{"compound": "AgNbTeO6", "space_group": "P-31c", "method": "r2SCAN meta-GGA", "energy offset between the first and second valence bands [eV]": 0.06}
{"compound": "Na5AgF6", "space_group": "C2/m", "method": "r2SCAN meta-GGA", "energy offset between the first and second valence bands [eV]": 0.01}
{"compound": "Sr2SnBiP", "space_group": "P21/m", "method": "r²SCAN+rVV10", "energy offset between the first and second valence bands [eV]": 0.37}
{"compound": "KBa2Br5", "space_group": "Immm", "method": "r²SCAN+rVV10", "energy offset between the first and second valence bands [eV]": 0.13}